Measurements on unstrained PbSe (NaCl type, Fm-3m) find a longitudinal speed of sound of 3220 m/s and a transverse speed of sound of 1760 m/s. Measurements on unstrained PbSe (cubic, Fm-3m) find a Debye temperature of 138 K (single crystal). At the PBEsol level, cubic lead(II) selenide [Fm3̄m] (lattice fixed to that of SnSe) shows a longitudinal wave speed cL in a polycrystal of 3.662 km s⁻¹, a transverse wave speed cT in a polycrystalline solid of 1.960 km s⁻¹ and a Debye temperature from elastic constants of 219.5 K.
Experimentally, AlF3 (R-3c) has a band gap of 11.0 eV (approximate value). At the HSE06@PBE level, AlF3 [Cmcm] shows a calculated band gap of 9.82 eV.